{"compound": "gaseous Zr(OMe)3(OSiMe3)", "system": "name: trimethoxo(trimethylsiloxo)zirconium", "method": "ωB97M-V//ωB97X-D3(BJ)", "O 2p character of the vertically ionized orbital [%]": 44, "C 2p character of the vertically ionized orbital [%]": 40, "H 1s character of the vertically ionized orbital [%]": 6, "Si 3p character of the vertically ionized orbital [%]": 4, "RMS radius of the orbital vacated by vertical ionization [Å]": 2.4}
{"compound": "gaseous Ni(OH)(dmap)", "system": "name: (1-dimethylamino-2-propoxo)(hydroxo)nickel", "method": "ωB97M-V//ωB97X-D3(BJ)", "remark": "spin-contaminated", "O 2p character of the vertically ionized orbital [%]": 32, "Ni 3d character of the vertically ionized orbital [%]": 26, "N 2p character of the vertically ionized orbital [%]": 23, "Ni 4s character of the vertically ionized orbital [%]": 5, "H 1s character of the vertically ionized orbital [%]": 5, "RMS radius of the orbital vacated by vertical ionization [Å]": 1.8}